DFT results

When the etch step (*Ge)2GeI2 + I(g) → (*Ge)GeI3 + *Ge• (I• breaking the Ge-Ge back bond; once the site has reacted with 1 HI) on Ge(100)-(2×1):H with one H on each dimer atom (surface unit cell of 1.28 nm²) is calculated with r2SCAN+rVV10, the r(Ge–I) for the newly formed bond, product is 2.58 Å.